Q: What does r2SCAN+rVV10 with HSE06 band edges give for cubic YNiBi (110) on a monoclinic SrNb2O6 (010) substrate?
A: The VBM of YNiBi relative to SrNb2O6 is 4.32 eV and the CBM of YNiBi relative to SrNb2O6 is 0.0339 eV.

Task: estimate the r2SCAN+rVV10 with HSE06 band edges result for fluorite CaF2 (110) on an orthorhombic Sc2Se3 (001) substrate.
Answer: VBM of CaF2 relative to Sc2Se3 -5.19 eV and CBM of CaF2 relative to Sc2Se3 3.05 eV

Q: What does r2SCAN+rVV10 give for the orthorhombic ZrSi (010)/α-Pt2Si (101) interface, fit 2?
A: The work of separation is 2.84 J/m^2, the shortest interatomic distance across the interface is 2.26 Å and the contact potential is -0.531 eV.

Q: What does r2SCAN+rVV10 give for the hexagonal Mo2GaC (0001)/chalcopyrite MgGeP2 (110) interface (remark: this method failed a lab check: work of separation)?
A: The work of separation is 3.44 J/m^2.